First-principles data

According to HSE06-D3(BJ)//r2SCAN+rVV10, tetrakis(ethylmethylamido)hafnium adsorbed on amorphous SiO2 with 4.1 F per nm² (1.45 nm² cell) (remark: not checked against measurements; one patch of a glass that a learned potential made; the slab has a lower form) has an adsorption energy for molecular (undissociated) adsorption, negative if favourable of -1.27 eV.

According to rev-vdW-DF2//r2SCAN+rVV10, (1,3-cyclohexadiene)(p-cymene)ruthenium adsorbed on a full inhibitor layer of butanethiol (bound by BuSH → C4H9S* + ½ H2; 5.6 per nm²) on TiN (100), bare (surface cell area 1.78 nm²) (remark: not checked against measurements; its electronic state is in doubt; the reference layer relaxed to a lower form) has an adsorption energy for molecular (undissociated) adsorption, negative if favourable of -0.49 eV.

At the RPBE//r2SCAN+rVV10 level, RuO4 adsorbed on W(110) with a (2×1) overlayer of 0.5 ML O in threefold hollow sites (surface cell area 1.13 nm²) (remark: not checked against measurements; a bond of the adsorbed molecule is much longer than in the gas; includes a rearrangement of the surface) shows an adsorption energy for molecular (undissociated) adsorption, negative if favourable of -4.68 eV.

At the HSE06-D3(BJ)//r2SCAN+rVV10 level, bis(ethylcyclopentadienyl)ruthenium adsorbed on surface-hydroxylated (1̄11)-oriented monoclinic HfO₂ carrying 2.3 terminally bound and 2.3 bridged OH per nm² (surface cell area 1.31 nm²) (remark: not checked against measurements) shows an adsorption energy for molecular (undissociated) adsorption, negative if favourable of -1.29 eV.